Computed values

bare amorphous Al2O3, N atom (bonded to 2 C, and to Al of the surface) of intact adsorbed pyridine, coverage 0.90 per nm² by PBEsol ΔSCF on r2SCAN+rVV10 geometries (remark: not checked against measurements; one small patch, and a learned potential made the glass; a bond of the surface opens; less sure, as electrons probably drifted into a level that the hole pulls down) -> CLS of N 1s relative to N bonded to 2 C in pyridine vapour 2.06 eV